Calculated properties

When a neutral missing Se atom (site 1 of 4) in TaNbW₂Se₈ (space group Pmm2, No. 25) (24-atom host supercell, chemical potentials taken from the elemental phases) is calculated with rev-vdW-DF2, the E_form is 2.50 eV. When Zn on the Cu site in Ni₆CuAl (space group P4/mmm, No. 123) (site fraction 1/4) is calculated with DFT-PBEsol, the lattice constant a is 3.506 Å, the length of lattice vector c is 7.027 Å, the avg. dopant–NN distance (12 neighbors) is 2.487 Å and the volume change per atom is 0.412 %. We ran DFT-PBE on the (001) surface of InCl (space group Cmcm) (13.4 Å film) and found that its calculated bandgap energy is 1.76 eV. When the (111) face of Ba (space group Fm-3m, No. 225) (14.3 Å thick film) is calculated with DFT-PBEsol, the WF is 2.44 eV. Experiment gives Ba (Im-3m) a work function of 2.5 eV (approximate value, photoelectric). When the (10-10) face of trigonal Li₂ZrF₆ (17.2 Å thick film) is calculated with LAK (remark: doubtful: it includes the strain energy of another functional's geometry), the surface energy σ is 0.45 J/m². When a neutral missing K atom in KO₄I (space group I4₁/a, No. 88) (24-atom host supercell, chemical potentials taken from the elemental phases) is calculated with DFT-PBE, the E_form is 6.14 eV. When GeSi₅ (space group P2₁/m, No. 11) is calculated with DFT-HSE06, the calculated bandgap energy is 1.15 eV. When the (001) face of FeSi-type CoSi (13.2 Å thick film) is calculated with DFT-PBEsol, the surface energy σ is 2.26 J/m². We ran DFT-PBEsol on LaYB₆C₆ (space group R3m, No. 160) and found that its V/N is 9.7 Å3/atom. When the (100) face of TaSiAs (space group P4/nmm, No. 129) (5.3 Å thick film) is calculated with DFT-PBE, the mean density of states in a window of roughly ±0.2 eV centred on E_F is 0.855 states/eV per atom. When a (001) film of AgCl (about 11 Å thick) is calculated with DFT-PBEsol, the lattice constant a is 3.850 Å, the ⟨d_NN⟩ is 2.692 Å and the z_max − z_min of the atomic positions is 8.349 Å. When Br on the Se site (next to 1 Hg and 3 Mg) in MgHgSe₂ (space group R3m, No. 160) (site fraction 1/14) is calculated with SCAN (remark: doubtful: it includes the strain energy of another functional's geometry), the substitution energy is 0.28 eV. We ran PBE+D3(BJ) on Cd on the Ga site in BaLaGaO₄ (space group P2₁2₁2₁, No. 19) (site fraction 1/4) and found that its calculated maximum gap around the Fermi energy is 3.081 eV and its calculated ε(lowest unoccupied) − ε(highest occupied) is 0.207 eV. When the (10-10) surface of MgAl (space group R-3m) (3.5 Å film) is calculated with DFT-PBEsol, the calculated bandgap energy is 0.00 eV. When bulk MgAl (phase not stated) is measured, the band gap is 0 eV (metallic, no gap). When a (001) film of Ti3GaAl2 (about 14 Å thick ({101} on the underlying tetragonal axes)) is calculated with DFT-PBE, the WF is 4.37 eV. When a neutral missing Ba atom (9-fold site) in Ba₃Zr₂O₇ (space group I4/mmm, No. 139) (supercell of 24 atoms) is calculated with DFT (LDA), the net spin magnetisation per cell is 2 Bohr magnetons and the largest on-site spin moment is 0.314 Bohr magnetons.